Task: estimate the LAK on r²SCAN geometries result for a Zn atom (bonded to 4 O; 3.36 Å from the defect) at interstitial H (charge -1; as a hydroxyl; nearest metals Zn at 2.3 Å, Zn at 2.4 Å, Ga at 2.5 Å, Zn at 2.5 Å and Zn at 2.6 Å) in amorphous Ga-Zn oxide (Ga:Zn = 1:5) (remark: such values missed their lab check; a learned potential made the glass; it may ionize in a larger cell; metals trap two of the electrons, and in HSE06 such forms are almost never as stable as charge +1; includes a lasting rearrangement of the glass).
Answer: ⁶⁷Zn quadrupole coupling C_Q (eQV_zz/h) 31.5 MHz

Q: What does DFT-r2SCAN give for a Zn atom (bonded to 4 O at 1.90 to 1.99 Å) in amorphous In-Zn oxide (In:Zn = 1:2) (defect-free, quenched sample 1) (remark: such values missed their lab check; a learned potential made the glass)?
A: The ⁶⁷Zn quadrupole coupling C_Q (eQV_zz/h) is -18.1 MHz and the asymmetry η_Q of the quadrupole coupling tensor is 0.33.